Relaxed structures from a DFT study of these cases:
- a Si vacancy with added 4 H near the interface of Si4O5N2 on Si(001)
- a Si vacancy near the interface of Si4O5N2 on Si(001)

They can include metastable forms and reference structures, such as a clean host or a free molecule. Learned potentials proposed many of the starting structures, and made any amorphous part.

A periodic cell (H10N22O54Si153, charge +2), relaxed in r2SCAN:
239
Lattice="11.5491 0 0 0 11.5491 0 -0.5436 -0.5228 28.8671" pbc="T T T"
O 10.922 7.286 0.136
O 3.326 11.322 0.35
O 0.429 11.356 0.328
Si 10.334 11.405 0.525
Si 9.311 3.82 0.556
O 5.168 6.026 0.62
Si 2.195 3.568 0.716
Si 4.594 7.538 0.684
Si 4.966 11.248 0.657
Si 5.182 3.28 0.862
Si 9.495 7.446 1.01
Si 2.299 7.597 1.054
Si 1.874 11.358 1.156
Si 9.592 1.785 1.828
O 5.593 8.08 1.853
Si 9.592 9.574 1.988
Si 5.499 5.236 2.062
Si 1.829 5.54 2.073
Si 5.51 1.456 2.168
Si 9.43 5.505 2.221
Si 1.873 1.828 2.284
Si 5.573 9.666 2.314
Si 1.859 9.436 2.422
Si 7.617 1.729 3.289
Si 11.382 1.866 3.441
Si 7.438 5.602 3.423
Si 7.656 9.66 3.42
Si 3.694 5.573 3.548
Si 11.436 5.57 3.455
Si 11.377 9.465 3.547
Si 3.738 1.73 3.68
Si 3.737 9.582 3.782
Si 7.547 7.611 4.722
Si 11.406 -0.088 4.817
Si 7.543 3.662 4.763
Si 11.399 7.509 4.84
Si 7.628 -0.053 4.853
Si 11.422 3.715 4.886
Si 3.749 7.528 4.912
Si 3.751 3.699 4.96
Si 3.699 -0.088 5.111
Si 9.526 -0.084 6.228
Si 9.464 3.723 6.191
Si 9.455 7.55 6.159
Si 1.781 7.552 6.215
Si 5.698 7.573 6.218
Si 1.712 -0.092 6.294
Si 5.721 -0.093 6.288
Si 1.79 3.704 6.269
Si 5.701 3.694 6.262
Si 9.504 9.495 7.533
Si 9.52 1.822 7.601
Si 1.796 5.652 7.61
Si 5.71 5.652 7.598
Si 9.478 5.655 7.567
Si 1.759 9.491 7.567
Si 5.686 9.495 7.599
Si 1.776 1.81 7.653
Si 5.703 1.807 7.673
Si 3.75 5.667 8.95
Si -0.139 9.507 8.937
Si 3.702 9.519 8.9
Si -0.131 1.817 9.005
Si 3.727 1.798 8.972
Si 7.643 1.813 9.018
Si -0.141 5.669 8.96
Si 7.608 5.668 8.988
Si 7.62 9.507 8.95
Si -0.118 -0.136 10.34
Si 3.708 -0.141 10.308
Si -0.115 3.746 10.338
Si 3.736 3.731 10.317
Si -0.111 7.618 10.319
Si 3.719 7.627 10.293
Si 7.633 7.606 10.338
Si 7.622 -0.139 10.35
Si 7.646 3.757 10.357
Si 5.643 -0.125 11.638
Si 5.685 3.728 11.641
Si 5.663 7.696 11.62
Si 1.809 -0.141 11.718
Si 9.542 -0.146 11.745
Si 1.807 3.734 11.698
Si 1.806 7.606 11.703
Si 9.562 7.634 11.727
Si 9.565 3.761 11.75
Si 5.668 5.732 12.853
Si 5.631 1.782 12.991
Si 1.773 1.802 13.067
Si 9.481 1.801 13.067
Si 1.822 5.665 13.057
Si 9.693 5.726 13.081
Si 1.859 9.502 13.132
Si 5.714 9.579 13.083
Si 9.557 9.505 13.185
Si 7.62 5.811 14.1
Si 3.816 5.733 14.285
Si 7.517 1.73 14.388
Si -0.17 1.756 14.439
Si 3.73 1.844 14.378
Si 3.824 9.535 14.476
Si 7.609 9.659 14.542
Si 0.045 5.678 14.639
Si -0.033 9.458 14.566
Si 7.334 3.856 15.279
Si 7.576 7.596 15.626
Si 3.697 3.828 15.669
Si 3.777 -0.04 15.768
Si 3.935 7.562 15.769
Si -0.205 -0.147 15.851
Si 11.242 3.592 15.887
Si 7.626 0.008 16.083
Si 0.052 7.672 16.141
H 2.711 7.437 16.588
Si 9.007 3.863 16.791
Si 5.654 4.466 16.811
Si 1.779 0.267 16.939
Si 1.725 4.129 16.933
Si 9.47 7.143 16.869
H 1.8 1.77 16.993
Si 5.837 6.812 16.958
Si 5.565 -0.009 17.295
H 1.63 5.54 17.393
N 9.181 5.455 17.403
Si 9.634 -0.073 17.526
O 0.886 8.078 17.668
O 8.253 2.803 17.868
O 5.29 10.109 18.125
O 5.949 3.928 18.384
N 5.604 1.316 18.494
O 9.421 10.18 18.498
O 10.152 1.087 18.602
O 2.384 3.534 18.583
H 3.339 3.737 18.586
O 6.181 6.961 18.56
N 9.693 7.575 18.56
Si 6.844 2.59 18.672
Si 9.531 5.934 18.972
Si 1.511 8.559 19.065
O 3.145 8.7 19.114
Si 1.785 -0.016 19.242
O 10.962 5.259 19.408
Si 4.29 9.879 19.394
Si 9.295 8.911 19.507
N 3.476 -0.15 19.618
N 0.991 10.037 19.813
Si 4.52 1.213 19.87
N 0.98 1.491 19.912
Si 7.033 7.003 19.939
Si 10.791 1.321 20.081
Si 1.938 2.902 20.143
N 7.711 8.598 20.069
O 7.334 2.282 20.177
N 8.34 5.811 20.154
O 1.25 7.043 20.286
N 3.476 2.441 20.684
Si 0.237 5.505 20.748
O 5.231 9.526 20.669
O 10.32 9.027 20.819
O 7.424 11.154 20.771
O 10.119 2.52 20.943
O 1.282 4.244 20.875
H 1.967 7.154 20.935
O 10.581 0.014 20.997
H 6.031 6.773 20.979
Si 6.832 9.666 21.052
Si -0.13 10.192 21.153
Si 7.015 1.1 21.27
N 5.335 1.037 21.415
Si 8.89 5.587 21.765
N 10.676 5.806 22.002
H 2.881 0.435 22.145
Si 3.873 1.51 22.177
Si 9.205 2.633 22.319
O 8.53 4.101 22.277
O 8.008 1.537 22.466
O 8.037 6.709 22.539
O 7.096 9.24 22.6
O 0.682 10.313 22.56
Si 7.137 7.79 23.341
O 5.576 7.325 23.4
O 10.138 2.468 23.609
O 3.93 2.004 23.712
Si 10.915 6.134 23.72
H 0.97 4.494 23.872
O 10.791 7.725 24.008
Si 1.027 10.845 24.112
N 0.82 5.412 24.28
O 3.204 8.068 24.335
O 2.513 -0.102 24.408
H 7.017 4.356 24.366
O 9.578 5.529 24.419
O 0.021 0.502 24.466
Si 4.669 7.478 24.736
Si 10.515 1.626 24.945
N 7.797 7.744 24.916
Si 3.57 0.998 24.994
N 0.858 9.451 25.076
N 7.056 4.952 25.18
Si 8.335 6.076 25.329
Si 10.883 8.727 25.308
O 4.546 6.012 25.446
O 9.772 9.887 25.412
O 4.919 0.246 25.456
Si 2.171 8.477 25.544
O 9.251 0.893 25.633
N 5.352 8.615 25.832
O -0.417 2.7 25.972
Si 1.32 5.506 25.959
N 7.274 10.546 26.047
Si 7.035 8.826 26.052
O 3.011 1.908 26.2
Si 5.699 5.129 26.213
O 1.772 7.038 26.175
Si 8.91 10.985 26.267
O 2.441 4.418 26.38
Si 5.941 -0.089 26.695
O 10.871 7.86 26.66
O 2.925 9.348 26.665
N 5.075 3.651 26.823
N 8.848 6.141 26.939
N -0.025 5.207 26.992
Si 3.382 3.269 27.054
Si 4.428 9.098 27.193
O 6.496 1.294 27.333
Si -0.393 3.56 27.349
O 6.283 6.023 27.445
Si 10.444 6.477 27.408
O 7.444 8.366 27.559
O 9.261 10.961 27.85
N 5.091 10.529 27.899
Si 6.061 2.741 27.97
Si 7.619 6.784 27.97
O 9.813 3.499 28.203
O 4.367 7.883 28.236
O 0.687 2.835 28.289
O 7.391 3.456 28.548
H 1.226 7.306 28.564
N 3.175 2.995 28.767

A periodic cell (H10N22O54Si153, charge +6), relaxed in r2SCAN:
239
Lattice="11.5491 0 0 0 11.5491 0 -0.5436 -0.5228 28.8671" pbc="T T T"
O 10.84 7.357 0.083
O 0.365 11.355 0.32
O 3.264 11.334 0.364
Si 10.263 11.406 0.448
Si 9.22 3.845 0.543
O 5.098 6.027 0.588
Si 4.526 7.545 0.631
Si 4.909 11.291 0.601
Si 2.14 3.552 0.666
Si 5.13 3.268 0.79
Si 9.419 7.461 0.969
Si 2.229 7.585 1.004
Si 1.801 11.364 1.131
Si 9.518 1.789 1.782
O 5.556 8.113 1.766
Si 9.505 9.584 1.949
Si 5.44 5.24 2.019
Si 1.763 5.529 2.046
Si 5.472 1.481 2.159
Si 9.36 5.526 2.2
Si 1.797 1.841 2.28
Si 5.519 9.668 2.3
Si 1.776 9.403 2.395
Si 7.576 1.729 3.259
Si 11.299 1.868 3.399
Si 7.373 5.61 3.386
Si 11.369 5.559 3.412
Si 7.596 9.674 3.397
Si 3.626 5.547 3.497
Si 11.286 9.491 3.499
Si 3.679 1.726 3.633
Si 3.649 9.574 3.731
Si 7.489 3.67 4.72
Si 7.491 7.617 4.681
Si 11.342 -0.085 4.79
Si 7.576 -0.049 4.825
Si 11.352 7.507 4.788
Si 3.693 3.693 4.928
Si 11.357 3.717 4.858
Si 3.703 7.504 4.863
Si 3.649 11.441 5.066
Si 9.398 7.56 6.105
Si 1.654 -0.085 6.244
Si 5.667 -0.098 6.233
Si 9.461 -0.077 6.201
Si 1.734 3.7 6.221
Si 5.651 3.689 6.206
Si 9.402 3.725 6.15
Si 1.729 7.56 6.155
Si 5.646 7.576 6.165
Si 5.654 5.65 7.533
Si 1.759 5.653 7.549
Si 9.431 5.661 7.511
Si 1.73 9.494 7.511
Si 5.637 9.495 7.54
Si 9.458 9.493 7.489
Si 1.735 1.809 7.607
Si 5.642 1.799 7.6
Si 9.456 1.831 7.566
Si 3.667 9.52 8.848
Si 3.696 1.797 8.913
Si 11.367 1.822 8.938
Si 3.711 5.67 8.891
Si 7.551 5.673 8.921
Si 11.367 5.679 8.887
Si 7.56 9.502 8.895
Si 11.371 9.513 8.874
Si 7.556 1.81 8.953
Si 3.691 -0.137 10.248
Si 3.714 3.728 10.246
Si -0.14 7.619 10.245
Si 3.686 7.627 10.233
Si -0.149 -0.128 10.268
Si 7.561 -0.14 10.282
Si -0.151 3.753 10.255
Si 7.555 3.753 10.278
Si 7.559 7.6 10.277
Si 1.787 -0.129 11.633
Si 5.606 -0.138 11.611
Si 9.491 -0.127 11.642
Si 1.787 3.714 11.595
Si 9.492 3.739 11.614
Si 5.628 3.762 11.626
Si 1.776 7.605 11.635
Si 9.509 7.644 11.618
Si 5.601 7.685 11.602
Si 5.634 1.789 12.935
Si 1.793 5.628 12.936
Si 9.555 5.695 12.899
Si 5.558 5.755 12.898
Si 1.775 1.803 12.989
Si 9.473 1.811 12.97
Si 1.836 9.525 13.035
Si 9.489 9.527 13.054
Si 5.668 9.558 13.073
Si 7.567 5.871 14.075
Si -0.168 1.745 14.347
Si 7.54 1.795 14.313
Si 3.734 1.859 14.307
Si -0.09 5.559 14.342
Si 3.665 5.729 14.364
Si -0.096 9.452 14.391
Si 3.748 9.505 14.466
Si 7.604 9.675 14.495
Si 7.348 3.914 15.246
Si 0.123 7.478 15.648
Si 7.588 7.643 15.646
Si 3.817 -0.019 15.71
Si 3.73 3.775 15.713
Si -0.181 -0.171 15.77
Si -0.279 3.613 15.77
Si 3.607 7.571 15.851
Si 7.705 0.069 15.976
Si 9.082 3.894 16.689
Si 5.687 4.47 16.826
Si 9.634 7.091 16.774
Si 1.812 0.137 16.892
Si 5.727 6.836 16.914
H 1.788 1.783 16.987
Si 1.775 3.455 16.974
Si 5.682 0.12 17.172
N 9.278 5.476 17.386
Si 9.695 -0.053 17.469
O 8.401 2.825 17.78
O 5.546 10.227 18.043
H 3.443 8.367 18.169
N 5.721 1.434 18.377
O 6.155 4.018 18.378
O 9.564 10.135 18.395
O 6.137 7.02 18.504
O 10.189 1.108 18.593
Si 7.002 2.642 18.599
O 2.01 3.712 18.583
N 10.024 7.519 18.616
H 11.056 7.61 18.633
Si 9.59 5.806 18.997
O 3.402 8.884 19.035
Si 1.904 0.013 19.236
O 1.209 7.521 19.16
H 1.482 6.602 19.262
Si 4.586 10.11 19.321
N 3.635 -0.031 19.47
O 10.845 4.896 19.503
Si 9.41 8.948 19.489
Si 4.627 1.384 19.744
N 1.075 1.468 19.836
Si 7.024 7.016 19.858
Si 10.913 1.375 20.011
Si 2.002 2.927 20.025
Si 1.98 8.648 20.04
N 7.823 8.568 19.957
N 1.212 10.169 20.033
O 7.559 2.227 20.064
N 8.315 5.817 20.099
N 3.545 2.497 20.575
O 5.379 9.613 20.621
O 7.555 11.127 20.665
O 10.399 9.169 20.783
H 6.041 6.874 20.928
O 10.599 0.17 21.013
O 10.339 2.756 20.986
Si -0.359 4.358 20.994
Si 6.986 9.649 20.992
Si 7.12 1.071 21.142
O 1.181 3.914 21.067
Si -0.094 10.348 21.205
N 5.448 1.137 21.278
O 2.413 7.986 21.411
Si 8.714 5.503 21.76
H 3.026 0.39 22.011
Si 3.954 1.525 22.067
N 10.47 5.457 22.057
O 8.288 3.993 22.203
H 2.693 8.327 22.275
O 8.12 1.41 22.371
Si 9.138 2.639 22.385
O 7.917 6.623 22.549
O 7.216 9.2 22.524
O 0.601 10.418 22.637
O 5.501 7.432 23.341
Si 7.089 7.785 23.328
O 3.953 1.981 23.614
O 10.107 2.506 23.621
H 1.482 5.308 23.624
Si 10.81 6.032 23.712
O 10.658 7.665 23.855
Si 0.972 10.882 24.182
N 0.728 5.387 24.298
O 3.113 8.084 24.28
O 2.477 -0.092 24.371
H 6.922 4.338 24.351
O 9.51 5.472 24.495
O -0.005 0.546 24.569
Si 4.594 7.505 24.687
Si 3.545 1.016 24.917
N 7.719 7.722 24.908
Si 10.446 1.642 24.979
N 0.765 9.416 25.029
N 6.967 4.941 25.159
Si 10.776 8.679 25.161
Si 8.244 6.051 25.341
O 9.69 9.87 25.286
O 4.879 0.258 25.41
O 4.473 6.024 25.362
Si 2.083 8.472 25.524
O 9.152 0.883 25.565
N 5.267 8.626 25.799
O 10.988 2.726 26.009
Si 1.247 5.516 25.958
Si 6.953 8.815 26.036
N 7.21 10.528 26.011
O 2.962 1.935 26.107
Si 5.604 5.144 26.169
O 1.761 7.035 26.192
Si 8.852 10.957 26.181
O 2.377 4.446 26.404
O 10.76 7.811 26.515
Si 5.893 -0.082 26.646
O 2.842 9.392 26.606
N 5.003 3.658 26.783
Si 3.317 3.267 26.997
N -0.105 5.229 26.974
N 8.737 6.122 26.953
Si 4.336 9.122 27.144
O 6.455 1.297 27.289
Si -0.47 3.596 27.358
O 6.167 6.046 27.407
Si 10.342 6.488 27.362
O 7.345 8.368 27.55
O 9.245 10.928 27.762
Si 6.01 2.747 27.901
N 5.015 10.549 27.859
Si 7.508 6.784 27.958
O 4.251 7.913 28.194
O 0.624 2.836 28.258
O 9.774 3.571 28.265
O 7.326 3.472 28.5
H 1.142 7.302 28.524
N 3.116 2.96 28.726

A periodic cell (H10N22O54Si153, charge +6), relaxed in r2SCAN:
239
Lattice="11.5491 0 0 0 11.5491 0 -0.5436 -0.5228 28.8671" pbc="T T T"
O 10.896 7.304 0.172
O 0.389 11.353 0.339
O 3.302 11.34 0.381
Si 9.272 3.853 0.549
Si 10.289 11.431 0.488
Si 2.17 3.55 0.648
O 5.157 6.025 0.608
Si 4.585 7.542 0.646
Si 4.949 11.296 0.611
Si 5.17 3.27 0.797
Si 9.45 7.456 1.002
Si 2.28 7.582 1.005
Si 1.834 11.36 1.138
Si 9.553 1.804 1.815
O 5.59 8.107 1.804
Si 5.475 5.232 2.039
Si 1.789 5.526 2.041
Si 9.534 9.586 1.966
Si 5.503 1.484 2.174
Si 9.38 5.518 2.225
Si 1.825 1.845 2.277
Si 5.551 9.668 2.319
Si 1.809 9.395 2.399
Si 7.605 1.724 3.277
Si 11.336 1.863 3.417
Si 7.399 5.592 3.413
Si 11.398 5.553 3.419
Si 7.627 9.664 3.414
Si 3.646 5.533 3.501
Si 11.319 9.477 3.507
Si 3.702 1.719 3.638
Si 3.677 9.564 3.742
Si 7.51 3.654 4.744
Si 7.514 7.606 4.696
Si 7.601 -0.059 4.838
Si 11.374 7.496 4.8
Si 11.369 11.449 4.797
Si 3.711 3.682 4.937
Si 11.384 3.712 4.87
Si 3.722 7.49 4.869
Si 3.669 11.434 5.072
Si 9.42 7.538 6.119
Si 9.487 -0.1 6.208
Si 1.755 3.681 6.235
Si 5.667 3.668 6.219
Si 9.427 3.704 6.164
Si 1.749 7.537 6.167
Si 5.663 7.553 6.173
Si 5.689 11.432 6.24
Si 1.677 -0.109 6.252
Si 5.666 5.627 7.543
Si 9.444 5.636 7.527
Si 1.745 9.471 7.522
Si 5.646 9.473 7.545
Si 9.472 9.472 7.5
Si 1.749 1.783 7.612
Si 5.655 1.777 7.61
Si 9.478 1.804 7.573
Si 1.772 5.631 7.564
Si -0.163 1.786 8.948
Si 3.707 1.76 8.916
Si 3.724 5.638 8.903
Si 7.56 5.64 8.935
Si 11.378 5.643 8.903
Si -0.165 9.484 8.883
Si 3.681 9.49 8.859
Si 7.567 9.473 8.901
Si 7.578 1.777 8.956
Si 3.719 3.686 10.246
Si 3.698 7.594 10.242
Si -0.139 -0.161 10.283
Si 3.702 -0.168 10.258
Si 7.555 -0.171 10.288
Si -0.14 3.71 10.27
Si 7.555 3.715 10.289
Si -0.133 7.589 10.251
Si 7.552 7.571 10.285
Si 1.801 -0.167 11.645
Si 5.611 -0.164 11.63
Si 9.488 -0.155 11.641
Si 1.8 3.665 11.605
Si 5.624 3.699 11.628
Si 9.497 3.669 11.621
Si 1.783 7.565 11.635
Si 5.603 7.647 11.624
Si 9.511 7.612 11.614
Si 1.816 5.588 12.932
Si 5.544 5.685 12.882
Si 9.521 5.652 12.872
Si 1.782 1.758 13.011
Si 5.615 1.751 12.979
Si 9.44 1.753 13.005
Si 1.871 9.476 13.035
Si 5.666 9.536 13.085
Si 9.454 9.493 13.05
Si 7.543 5.787 14.055
Si -0.176 1.67 14.34
Si -0.089 5.425 14.293
Si -0.083 9.494 14.348
Si 7.508 1.733 14.373
Si 3.715 1.803 14.371
Si 3.682 5.665 14.358
Si 3.767 9.491 14.486
Si 7.591 9.634 14.521
Si 7.334 3.869 15.284
Si 11.236 7.433 15.359
Si 7.513 7.555 15.596
Si -0.2 -0.204 15.812
Si 3.773 -0.072 15.792
Si 11.215 3.521 15.764
Si 3.703 3.737 15.758
Si 3.794 7.531 15.822
Si 7.639 -0.001 16.045
H 2.55 7.487 16.649
Si 9.051 3.831 16.755
Si 5.666 4.446 16.849
Si 9.466 7.079 16.788
Si 1.769 0.081 17.004
Si 1.702 3.39 16.969
Si 5.774 6.801 16.968
H 1.782 1.746 17.078
Si 5.606 -0.011 17.293
N 9.381 5.402 17.433
Si 9.659 -0.043 17.487
O 8.334 2.752 17.805
O 5.376 10.124 18.163
N 5.665 1.36 18.423
O 6.098 3.968 18.388
H 0.006 7.839 18.401
O 1.004 7.821 18.427
O 10.249 1.106 18.538
O 6.283 6.971 18.523
N 9.857 7.622 18.453
O 9.484 10.206 18.456
Si 6.928 2.59 18.636
O 1.673 3.759 18.597
H 0.244 4.917 18.889
Si 9.638 6.004 18.965
Si 1.857 0.007 19.392
O 3.331 8.707 19.371
O -0.319 5.449 19.514
Si 9.366 8.948 19.459
Si 4.426 9.951 19.48
N 3.568 -0.089 19.581
Si 1.751 8.567 19.618
Si 4.562 1.329 19.788
Si 7.102 7.039 19.918
N 1.02 1.482 19.968
N 7.794 8.628 20.029
Si 10.823 1.329 20.054
O 7.437 2.282 20.125
Si 1.908 2.987 20.076
N 8.483 5.89 20.147
N 1.171 10.092 20.106
N 3.485 2.534 20.529
O 5.36 9.617 20.748
O 7.501 -0.343 20.774
O 10.409 9.023 20.755
O 10.533 0.016 20.94
O 10.152 2.547 20.891
O 1.468 7.06 20.9
H 6.112 6.776 20.955
O 1.329 4.239 21.056
Si 0.435 5.584 21.051
Si 6.963 9.711 21.07
Si 7.052 1.151 21.248
Si -0.148 10.246 21.239
N 5.365 1.167 21.338
H 2.007 7.175 21.709
Si 8.933 5.616 21.792
H 2.88 0.547 22.052
Si 3.885 1.614 22.087
N 10.689 5.85 22.071
O 8.566 4.122 22.235
Si 9.241 2.653 22.281
O 8.028 1.585 22.455
O 8.043 6.714 22.539
O 7.251 9.262 22.599
O 0.525 10.385 22.69
Si 7.171 7.819 23.345
O 5.59 7.42 23.367
O 3.942 2.053 23.642
O 10.19 2.474 23.556
Si 10.901 6.165 23.798
H 0.88 4.473 23.968
O 10.797 7.75 24.078
Si 0.999 10.916 24.196
N 0.823 5.435 24.298
O 3.189 8.11 24.315
O 2.513 -0.059 24.352
H 7.035 4.347 24.383
O 9.565 5.53 24.446
O 0.047 0.583 24.625
Si 4.668 7.527 24.701
Si 3.57 1.047 24.922
N 7.801 7.756 24.928
Si 10.48 1.692 24.951
N 0.852 9.504 25.133
N 7.05 4.968 25.179
Si 8.322 6.09 25.348
O 4.904 0.287 25.422
O 4.544 6.052 25.396
Si 10.88 8.78 25.359
O 9.764 9.936 25.41
Si 2.171 8.524 25.542
O 9.197 0.951 25.598
N 5.35 8.645 25.817
O 11.016 2.823 25.957
Si 1.321 5.559 25.98
Si 7.033 8.851 26.047
N 7.259 10.569 26.027
O 2.998 1.956 26.128
Si 5.68 5.167 26.181
O 1.769 7.089 26.177
Si 8.886 11.04 26.232
O 2.437 4.473 26.408
Si 5.927 -0.058 26.649
O 10.849 7.93 26.725
O 2.931 9.394 26.659
N 5.059 3.685 26.798
Si 3.373 3.289 27.004
N -0.024 5.271 27.017
N 8.838 6.167 26.957
Si 4.429 9.122 27.17
O 6.492 1.318 27.296
Si -0.423 3.63 27.347
O 6.254 6.057 27.425
Si 10.428 6.527 27.434
O 7.423 8.399 27.564
O 9.238 11.027 27.824
Si 6.058 2.766 27.91
N 5.078 10.564 27.882
Si 7.589 6.812 27.959
O 0.675 2.836 28.221
O 4.348 7.911 28.22
O 9.835 3.585 28.28
O 7.379 3.48 28.511
H 1.201 7.309 28.524
N 3.16 2.976 28.733

A periodic cell (H10N22O54Si153, charge +6), relaxed in r2SCAN:
239
Lattice="11.5491 0 0 0 11.5491 0 -0.5436 -0.5228 28.8671" pbc="T T T"
O 10.893 7.284 0.124
O 3.301 11.333 0.386
O 0.398 11.355 0.354
Si 9.278 3.827 0.521
Si 10.297 11.419 0.504
O 5.161 6.027 0.621
Si 4.946 11.278 0.638
Si 2.168 3.562 0.691
Si 4.584 7.54 0.667
Si 5.156 3.275 0.819
Si 9.46 7.443 0.984
Si 2.283 7.589 1.034
Si 1.84 11.365 1.161
Si 9.554 1.798 1.824
O 5.587 8.106 1.825
Si 9.542 9.573 1.974
Si 5.481 5.233 2.055
Si 1.802 5.535 2.078
Si 5.496 1.481 2.184
Si 9.402 5.503 2.205
Si 1.835 1.845 2.308
Si 5.551 9.669 2.337
Si 1.82 9.409 2.428
Si 7.598 1.734 3.295
Si 11.337 1.874 3.435
Si 7.418 5.595 3.413
Si 11.4 5.562 3.436
Si 7.631 9.671 3.432
Si 3.666 5.548 3.535
Si 11.325 9.485 3.528
Si 3.711 1.73 3.674
Si 3.69 9.579 3.778
Si 7.519 7.61 4.711
Si 11.364 -0.086 4.821
Si 7.513 3.668 4.767
Si 11.372 7.507 4.82
Si 7.597 -0.047 4.866
Si 11.383 3.724 4.892
Si 3.726 7.506 4.904
Si 3.72 3.695 4.977
Si 3.673 11.448 5.117
Si 9.422 7.558 6.142
Si 9.485 -0.072 6.24
Si 9.429 3.728 6.192
Si 1.746 7.555 6.191
Si 5.673 7.576 6.206
Si 1.669 -0.085 6.285
Si 5.689 -0.085 6.298
Si 1.753 3.704 6.265
Si 5.678 3.691 6.266
Si 1.731 9.488 7.549
Si 9.475 9.494 7.524
Si 9.478 1.836 7.611
Si 1.762 5.656 7.596
Si 5.673 5.657 7.59
Si 9.449 5.665 7.554
Si 5.656 9.492 7.593
Si 1.733 1.81 7.651
Si 5.663 1.812 7.688
Si 3.713 5.681 8.936
Si 11.374 5.685 8.946
Si 3.665 9.515 8.884
Si 7.589 9.499 8.946
Si 11.377 9.506 8.924
Si 3.677 1.816 8.973
Si 7.604 1.811 9.034
Si 11.376 1.83 9.005
Si 7.577 5.679 8.978
Si -0.144 -0.134 10.32
Si 3.691 -0.14 10.277
Si -0.169 3.767 10.327
Si 3.655 3.758 10.315
Si 7.581 3.77 10.349
Si -0.145 7.622 10.312
Si 3.674 7.629 10.285
Si 7.599 7.604 10.339
Si 7.623 -0.157 10.355
Si 5.625 -0.147 11.605
Si 5.603 3.744 11.624
Si 5.613 7.69 11.612
Si 1.79 -0.119 11.672
Si 1.724 3.814 11.721
Si 9.507 3.771 11.731
Si 1.762 7.619 11.709
Si 9.53 7.617 11.727
Si 9.551 -0.196 11.771
Si 5.62 1.771 12.931
Si 5.507 5.732 12.859
Si 1.762 1.831 13.004
Si 9.452 1.797 13.027
Si 1.629 5.735 13.145
Si 9.595 5.713 13.079
Si 1.868 9.543 13.092
Si 5.735 9.573 13.064
Si 9.627 9.445 13.24
Si 7.486 5.815 14.038
Si 7.49 1.733 14.342
Si 3.721 1.846 14.305
Si 3.654 5.775 14.331
Si -0.162 1.758 14.363
Si 3.832 9.539 14.43
Si 7.631 9.639 14.529
Si 0.095 9.362 14.654
Si -0.226 5.859 14.883
Si 7.265 3.863 15.233
Si 3.69 3.806 15.644
Si 7.465 7.567 15.589
Si 3.803 -0.023 15.73
Si -0.171 -0.143 15.79
Si 11.142 3.616 15.818
Si 3.635 7.633 15.831
Si 7.654 0.02 16.026
Si 1.182 7.59 16.161
Si 9.498 6.892 16.563
Si 8.939 3.739 16.741
Si 1.706 3.406 16.789
Si 5.621 4.463 16.818
Si 1.805 0.111 16.918
H 1.789 1.794 17.01
Si 5.705 6.826 16.959
Si 5.612 0.04 17.238
Si 9.678 -0.027 17.439
N 9.171 5.309 17.393
O 8.222 2.677 17.802
O 1.056 7.85 17.918
O 5.376 10.137 18.081
H 3.62 8.164 18.213
N 9.747 7.557 18.262
O 5.996 3.957 18.377
O 9.534 10.198 18.38
O 10.208 1.115 18.538
N 5.61 1.339 18.466
O 6.139 6.98 18.549
O 2.248 3.636 18.578
H 3.142 4.031 18.552
H -0.002 5.014 18.593
Si 6.843 2.589 18.658
Si 9.456 6.01 18.852
O 3.313 8.658 19.05
Si 1.859 -0.033 19.254
Si 1.572 8.487 19.262
Si 9.386 8.883 19.292
O 11.071 5.374 19.373
Si 4.479 9.994 19.406
N 3.548 -0.141 19.605
Si 4.563 1.264 19.856
N 1.024 1.461 19.888
Si 7.051 7.074 19.892
N 7.81 8.634 19.937
N 1.174 9.995 19.907
Si 10.816 1.286 20.032
Si 1.96 2.877 20.148
N 8.391 5.897 20.113
O 7.349 2.318 20.16
O 1.362 7.074 20.491
O 10.45 8.933 20.602
O 7.504 -0.349 20.715
N 3.504 2.457 20.66
O 5.366 9.551 20.656
O 10.602 -0.061 20.883
O 10.174 2.484 20.913
O 1.28 4.222 20.885
Si 0.315 5.518 20.864
H 6.09 6.881 20.972
Si 6.994 9.693 21.001
Si -0.107 10.14 21.128
Si 7.057 1.127 21.25
H 1.839 7.302 21.316
N 5.374 1.055 21.39
Si 8.887 5.61 21.739
N 10.673 5.83 21.978
H 2.924 0.423 22.101
Si 3.911 1.501 22.173
O 8.565 4.102 22.174
Si 9.245 2.638 22.288
O 8.05 1.548 22.445
O 8.021 6.703 22.512
O 7.244 9.243 22.532
O 0.634 10.269 22.556
Si 7.155 7.815 23.322
O 5.575 7.429 23.352
O 10.164 2.51 23.586
O 3.94 1.994 23.699
Si 10.891 6.144 23.737
H 0.833 4.433 23.939
O 10.778 7.734 23.991
Si 1.002 10.843 24.106
N 0.795 5.4 24.256
O 3.187 8.097 24.306
O 2.49 -0.098 24.366
O -0.005 0.506 24.418
H 7.005 4.329 24.354
O 9.543 5.523 24.378
Si 4.662 7.514 24.7
Si 10.506 1.637 24.922
N 7.789 7.748 24.899
Si 3.549 0.988 24.98
N 7.031 4.952 25.148
N 0.838 9.457 25.073
Si 8.307 6.07 25.311
Si 10.862 8.737 25.304
O 4.888 0.229 25.45
O 4.537 6.032 25.377
O 9.753 9.897 25.397
Si 2.158 8.488 25.529
O 9.233 0.909 25.596
N 5.34 8.627 25.82
Si 1.301 5.513 25.947
O -0.415 2.701 25.951
Si 7.025 8.833 26.041
N 7.26 10.553 26.035
O 1.756 7.043 26.142
O 2.983 1.905 26.177
Si 5.667 5.142 26.17
Si 8.894 11.005 26.242
O 2.419 4.424 26.366
O 10.848 7.857 26.645
Si 5.925 -0.086 26.679
O 2.908 9.355 26.654
N 5.045 3.663 26.794
N 8.824 6.132 26.919
Si 3.358 3.268 27.019
N -0.048 5.208 26.976
Si 4.412 9.102 27.178
O 6.477 1.303 27.308
Si -0.419 3.56 27.327
O 6.248 6.035 27.405
Si 10.417 6.475 27.393
O 7.432 8.367 27.545
O 9.254 10.993 27.827
Si 6.038 2.752 27.928
Si 7.589 6.78 27.942
N 5.069 10.536 27.897
O 9.776 3.486 28.167
O 4.343 7.889 28.224
O 0.648 2.833 28.285
O 7.351 3.475 28.535
H 1.197 7.298 28.55
N 3.145 2.99 28.748
